PBEsol gives MgCo (Fd-3m) a current-weighted carrier mean free path ℓ (300 K) of 15 nm and a transport spin polarization P (majority minus minority) of 91 %.